Calculated properties

We ran ωB97M-V//PBE0-D3(BJ) on the gas-phase reaction P(nPr)3 → P(nPr)2 + nPr and found that its BDE at 298 K is 302.5 kJ/mol, its ΔG$_{rxn}$ at 298 K and 1 bar is 241 kJ/mol, its ΔG$_{rxn}$ at 500 K and 1 bar is 197 kJ/mol and its ΔG$_{rxn}$ at 700 K and 1 bar is 154 kJ/mol.

When an N atom (in C2H6N; bonded to 2 C, and to Ti of the surface) of the adsorbed product of the step Hf(NMe2)4 → Hf(NMe2)3* + NMe2* on clean TiN(100) slab (coverage 0.86 per nm²) is calculated with r²SCAN+rVV10 (remark: the program warned about the relaxation's electronic state; the product may have lower forms), the N-C bond distance is 1.44 angstrom, the adsorbate–surface N–Ti bond length is 1.99 angstrom and the height above the topmost non-hydrogen atom of the adsorbate-free surface is 2.1 angstrom.

We ran ωB97X-D3(BJ) on gaseous Mo(CO)(PF3)⁻ (doublet, anion of: carbonyl(trifluorophosphine)molybdenum) and found that its Mo partial atomic charge (Hirshfeld) is -0.12 e, its Hirshfeld charge of the carbonyl ligand is -0.45 e, its sum of Hirshfeld atomic charges over the PF₃ ligand is -0.43 e, its Hirshfeld spin population on the Mo atom is 1.04, its sum of Hirshfeld spin populations on C and O of the carbonyl ligand is -0.04 and its Hirshfeld spin population on the trifluorophosphine ligand is 0.00.

When a near-interface Ga vacancy with 2 added H in an amorphous HfO$_2$/amorphous InGa$_3$Zn$_2$O$_8$ stack (3.0 Å into the amorphous InGa3Zn2O8 from interface 1) is calculated with DFT-r2SCAN (remark: one site in one model; includes a wider rearrangement of the stack; the passivant doesn't stay bonded at the defect; an unsure charge correction; not checked against measurements), the energy of reaction for passivation, atoms referenced to H$_2$ molecules, Fermi energy at midgap of a-InGa$_3$Zn$_2$O$_8$ (negative = exothermic) is -3.61 eV.

When gaseous HfMeCl (name: chloro(methyl)hafnium) is calculated with binary-encounter-Bethe (BEB) theory on Hartree-Fock orbitals with an ωB97M-V threshold (remark: not checked against measurements; Hartree-Fock's electronic state may differ from DFT's), the electron-impact TICS at 50 eV is 11.3 Å², the electron-impact TICS at 70 eV is 11.4 Å², the electron-impact TICS at 100 eV is 10.8 Å², the electron-impact TICS at 200 eV is 8.23 Å², the electron-impact TICS at 500 eV is 4.70 Å² and the electron-impact TICS at 1000 eV is 2.82 Å².

When an In atom (bonded to 6 O; 3.63 Å from the defect) at an O vacancy holding one H (charge -1; as H on metal; the missing O was bonded to 1 In and 3 Ga; nearest metals Ga at 2.0 Å, Ga at 2.2 Å, Ga at 2.5 Å, In at 2.5 Å and In at 2.9 Å) in amorphous InGaZnO4 is calculated with HSE06 on r²SCAN geometries (remark: such values missed their lab check, which had only other elements; a learned potential made the glass; metals trap two of the electrons, and in HSE06 such forms are almost never as stable as charge +1), the ¹¹⁵In quadrupolar coupling constant C_Q is 238 MHz.

We ran HSE06 on r²SCAN geometries on carbon on the gallium sublattice at the Ga-core 30° Shockley partial dislocation in cubic gallium arsenide (F$\bar{4}$3m) (Burgers vector 1/6⟨112⟩, line along ⟨110⟩, glide plane (111), core structure: glide set, with its core atoms paired along the line, one defect per 16.0 Å of line) (remark: the same calculation in r2SCAN missed its lab check in Si; includes the potential of a charged line, which depends on the cell) and found that its E$_b$ to the dislocation (E$_b$ > 0 attractive), E$_F$ − E$_{VBM}$ = 0.42 eV is 1.35 eV and its E$_b$ to the dislocation (E$_b$ > 0 attractive), E$_F$ − E$_{VBM}$ = 1.27 eV is 1.41 eV.

When surface-bound SiF$_2$ on silicon-terminated C54-TiSi$_2$(111) is calculated with r²SCAN+rVV10//rev-vdW-DF2 (remark: the same calculation in rev-vdW-DF2 missed its lab check), the E$_{ads}$ (negative if bound) is -2.00 eV and the E$_f$ [HF(g)/SiH$_4$(g)/H$_2$(g) reference] is -2.86 eV.

We ran HSE06 ΔSCF on r²SCAN+rVV10 geometries on a C atom (in C2H7HfO3Zn; bonded to 2 H, C and Zn) of the adsorbed product of the step Hf-O-H* + ZnEt2 → Hf-O-ZnEt* + C2H6 (earlier: HfCl4 binds at O-H and loses Cl as HCl, then H2O replaces the grafted group's Cl with OH, releasing HCl (three times)) on (101)-oriented α-cristobalite SiO$_2$ with a single-silanol surface concentration of 4.9 × 10¹⁴ cm⁻² (coverage 0.61 per nm²) (remark: not checked against measurements; the product may have lower forms) and found that its core-level C 1s binding-energy shift (relative to C bonded to 2 H, C and Zn in gaseous ZnEt2) is 0.04 eV.

When Σ3 (111)[1$\bar{1}$0] symmetric tilt grain boundary of CsCl-structured RuAl with substitutional Mn on Ru sites (1.62 solute atoms per nm²) is calculated with DFT-r2SCAN, the d$_{min}$(Mn-Ru) is 2.33 angstrom, the d$_{min}$(Mn-Al) is 2.54 angstrom, the Bader charge on the manganese solute is 0.04 e, the solute-induced expansion normal to the boundary (relative to the clean boundary) is -0.01 angstrom and the μ(Mn solute) is 3.08 μB.

We ran r²SCAN+rVV10 on P42/nmc-phase Hf$_{0.5}$Zr$_{0.5}$O$_2$ with 6.25% Si cation substitution and uncompensated vacancies on 1.56% of the O sites (stress-free, one quasi-random Hf15Zr15Si2O63 cell) (remark: the tetragonal cell is distorted, and is tetragonal only on average; the cell is held, and may deform if free) and found that its effective polar optical phonon frequency is 175 1/cm.

When the ligand exchange [Pb(H$_2$O)$_6$]²⁺ + C$_4$H$_4$O$_6$²⁻ ⇄ [Pb(C$_4$H$_4$O$_6$)(H$_2$O)$_2$]⁰ + 4 H$_2$O in aqueous medium (ligand, in any protonation state: L-tartrate) is calculated with ωB97M-V/SMD//B3LYP-D4 with 12 explicit outer waters (remark: this method missed its lab check; the method's mean absolute error on like measurements is 1.8 log units), the log K for binding at 25 °C is 4.4 and the Δ$_r$G⦵(25 °C) is -25.4 kJ/mol.

When C-doped InAs (F-43m, 5.6×10²⁰ cm⁻³, 3.12% of As sites substituted) (periodic array of neutral dopants, at the undoped r2SCAN+rVV10 lattice, no spin-orbit coupling) is calculated with DFT-r2SCAN (remark: not checked against measurements), the distance of E$_F$ below the VB edge (undoped host, equal number of holes, jellium countercharge) is 0.181 eV.

We ran harmonic transition-state theory on RPBE//rev-vdW-DF2 on the surface reaction AlH$_2$Br_ads → AlHBr_ads + H_ads on single-crystal Mo(110) (remark: a bond is so stretched that an adsorbate may be little more than its pieces) and found that its log10 of the backward rate constant in site⁻¹ s⁻¹ at 300 °C and unit coverages is 13.1.

We ran TASK on r²SCAN geometries on tin-doped β-Ga$_2$O$_3$ (C2/m) at a doping level of 9.5×10²⁰ cm⁻³ (2.5% of the gallium sites) (periodic array of neutral dopants, site beside 6 O, at the undoped r2SCAN lattice, no spin-orbit coupling) (remark: not checked against measurements) and found that its Fermi level position above the CBM is 0.954 eV.

When a surface O atom (bonded to H and 2 Hf, and to Hf of the adsorbate; donating an H bond to O; 0.9 Å below the adsorbate-free surface's top heavy atom) beside the adsorbed product of the step N-H* + Hf(NMe2)4 → N-Hf(NMe2)3* + HNMe2 on aminated monoclinic HfO2(001), with 3.8 bridging NH2 and 3.8 bridging OH per nm² (coverage 0.95 per nm²) is calculated with r²SCAN ΔSCF on r²SCAN+rVV10 geometries (remark: its lab check passed, but had no case like this; the surface is metastable, as it has a lower form; the product may have lower forms), the O 1s XPS binding energy referred to the vacuum level of the surface before adsorption and calibrated to a single measured peak is 536.01 eV, the O 1s binding energy shift relative to the substrate peak is 1.30 eV, the O 1s core-level shift excluding final-state screening, relative to the same line of the substrate is 0.63 eV and the final-state relaxation term in BE(O 1s) − BE(substrate O 1s) is 0.67 eV.